{"formula": "Bi4SnTe7", "sg": "P-3m1", "xc": "r2SCAN+rVV10", "atomic volume [Å^3/atom]": 34.4}